Formula & Space group & System & Theory & Remark & Formation energy [eV] \\
\hline
Mg6CoSn2 & P-62m & neutral Sn-on-Mg antisite (8-fold site), 27-atom cell, from the pure elements & PET-OMat-S (machine-learned potential) & doubtful: a label or description may not fit the structure that was computed & -0.26 \\
Zn4CaGe3 & P4/mmm & neutral V_Ge defect (8-fold site), 32-atom cell, μ_i = μ_i(pure element) & MACE-MPA-0 (machine-learned potential) & - & 0.44 \\
AgZn2GaO4 & I-42m & neutral Ga-on-Ag antisite, 32-atom cell, from the pure elements & vdW-DF-C09 & doubtful: it includes the strain energy of another functional's geometry & -1.10 \\
AlIrNbLi & F-43m & neutral V_Li defect, 32-atom cell, μ_i = μ_i(pure element) & BEEF-vdW & doubtful & 0.91 \\